W2Ir7Tl (I4/mmm) by DFT (r2SCAN) => density ρ 19.39 g cm⁻³, energy above the lowest-energy combination of other phases 128 meV atom⁻¹, E_coh per atom 6.96 eV/atom, electronic density of states at the Fermi level N(E_F) 0.55 per eV per atom
(001)-oriented dicobalt germanide surface (Pnma) by DFT (r2SCAN) => surface formation energy 1.5 J m-2
OsAsS (P2₁) by DFT (r2SCAN) => V/N 17 Å3/atom
Mo₂N₃ (P6₃/mmc) by RPA on RPBE's orbitals, for r2SCAN+rVV10's lowest face => surface energy γ (RPA) 1.32 J m-2
Mn₄As₃Te (Cmmm) by DFT (r2SCAN) => net magnetization 2.1 μ_B/atom
(101)-oriented silicon disulfide surface (I4̄2d) by DFT (r2SCAN) (remark: may be polar) => surface formation energy 0.3 J m-2
(112̄1)-oriented W₃ScN₆ surface (P6₃/mcm) by DFT (r2SCAN) => surface formation energy 1.2 J m-2
AlInMg₂O₅ (Cmcm) by DFT (r2SCAN) => E_form -2.7 eV/atom
Si3C2 (Pnna) by DFT (r2SCAN) => bulk modulus K 176 GPa
Au₃CuPa₂ (Fmmm) by DFT (PBEsol) => bulk modulus K 154 GPa
AlZn₆AgTe₂S₆ (Cm) by HSE06's gap, shifted by Allen-Heine-Cardona theory (r2SCAN) and a learned potential's expansion (of a structure that only it relaxed) => renormalised energy gap at room temperature based on r2SCAN phonons 2.59 eV
TaSnBaTlO₆ (F4̄3m) by DFT (r2SCAN) => electron effective mass m* 0.38 m₀